First-principles data

rhombohedral B2NP (R3m), point defect Si_P, 1 in 7 | MACE-MPA-0 (machine-learned potential) | substitution energy: 1.48 eV
trigonal Mg3S2Te (P3m1), point defect Al_Mg (next to 1 S and 3 Te), 1 in 12 | GGA-PBE (remark: doubtful) | substitution energy: 1.90 eV
trigonal ZnCdSSe (P3m1), point defect Cl_Se, 1 in 9 | PET-OMAD-S (machine-learned potential) | substitution energy: -0.27 eV
trigonal GaIn2P3 (P3m1), point defect Ge_In (site 2 of 2), 1 in 8 | GGA-PBE | substitution energy: 0.94 eV
HfSi2 (Fddd), V substituting for Hf, 1 in 12 | GGA-PBE | substitution energy: 0.61 eV
tetragonal niobium carbide (NbC) (I4/mmm), point defect P_C, under +1.6% of biaxial strain in the (001) plane, 1 in 16 | PET-OMAD-S (machine-learned potential) | substitution energy: 0.60 eV
NbWSe4 (P-6m2), Fe substituting for W, 1 in 4 | rVV10 | substitution energy: 1.64 eV
rhombohedral Ga2InAlS6 (R3), point defect Zn_Ga (site 1 of 2), 1 in 6 | PET-OMat-S (machine-learned potential) | substitution energy: 0.41 eV
tetragonal cobalt disilicide (CoSi2) (I4/mmm), point defect Sn_Si, under -1.2% of biaxial strain in the (001) plane, 1 in 16 | GGA-PBE | substitution energy: 1.86 eV
hexagonal sodium phosphide, point defect Te_P, 1 in 6 | r²SCAN (remark: doubtful) | substitution energy: -0.45 eV
monoclinic Al2Ga2NP3 (C2), point defect O_N, 1 in 4 | GGA-PBE | substitution energy: -1.51 eV
ScSbTe3, point defect Zn_Sc in a sheet, 1 in 4 | GGA-PBEsol | substitution energy: 2.91 eV